Task: estimate the DFT (r2SCAN) result for neutral Ga_i in hexagonal Sr5InGa5 (space group P-6m2, hexagonal) (simulation box of 33 atoms).
Answer: DOS within ~0.4 eV of EF 0.423 states/eV per atom

Q: What does DFT (PBEsol) give for the (11-20) surface of SrPtGa (space group P-6m2) (4.3 Å film)?
A: The work function is 3.06 eV.

Q: What does DFT (PBEsol) give for monoclinic In6GaSn2 (space group C2/m, monoclinic)?
A: The ΔHf is 0.00 eV/atom.

Q: What does hybrid DFT (HSE06) give for Nb substituting for V in wolframite-type InVO4 (space group P2/c) (1 in 4) (remark: doubtful: it includes the strain energy of another functional's geometry)?
A: The substitution energy E_sub is -1.83 eV.

Task: estimate the DFT (PBEsol) result for Ga_Si in orthorhombic TiSi2C3 (space group Imm2, orthorhombic) (1-in-10 replacement) (remark: doubtful: the cell isn't fully relaxed).
Answer: computed largest gap near EF 0.969 eV and computed HOMO-LUMO gap 0.000 eV

Task: estimate the r²SCAN+SOC result for Ga_Ge in rhombohedral BaSrPtGe (space group R3m, rhombohedral) (1-in-7 replacement).
Answer: DOS within ~0.4 eV of EF 0.739 states/eV per atom

Q: What does DFT (PBEsol) give for monoclinic SrY2F8 (space group C2, monoclinic)?
A: The GH is 38.13 GPa, the Hill Young's modulus EH is 100.8 GPa, the Poisson's ratio (Voigt–Reuss–Hill average) is 0.321, the polycrystalline P-wave velocity is 5.414 km/s and the shear sound speed (polycrystalline) is 2.779 km/s.

Q: What does HSE12s give for tetragonal Cu3SbSe4 (space group I-42m, tetragonal)?
A: The DOS within ~0.4 eV of EF is 0.097 states/eV per atom.

Task: estimate the hybrid DFT (HSE06) result for monoclinic Zn5CdBe2S4Te4 (space group Cm, monoclinic).
Answer: average bond length from Cd to its 4 closest atoms 2.599 angstrom and average bond length from Zn to its 4 closest atoms 2.499 angstrom

Q: What does HSE12 give for a thin film exposing the (100) face of MgSnN2 (approximately 9 Å in thickness, {10-10}-oriented in the parent hexagonal frame, lead in place of the outermost tin)?
A: The computed Eg^dir is 0.889 eV.

Q: What does hybrid DFT (HSE06) give for the orthorhombic Y2Ni2Ga (100) surface (space group Immm, orthorhombic) (6.2 Å thick film)?
A: The work function is 3.42 eV.

Q: What does DFT (LDA) give for Ga_Sn in tetragonal Mg2SnSiP4 (space group I-4, tetragonal) (1-in-8 replacement)?
A: The computed largest gap near EF is 1.675 eV and the computed HOMO-LUMO gap is 0.000 eV.